Simulation summary

Crystal	Symmetry	Theory	Result
K3LiPb3O8	R-3m	r2SCAN meta-GGA	electron density-of-states effective mass 0.40 m_e; conduction-band effective DOS at 300 K 6.4e+18 cm^-3; energy offset of the second conduction band from the first 1.91 eV; hole mass 11 m_e; density of states effective mass of holes 20 m_e; effective density of states in the valence band at 300 K 2.3e+21 cm^-3
CrMn5Co2	I4/mmm	r2SCAN meta-GGA	mean interband ε″ (800–2500 nm) 29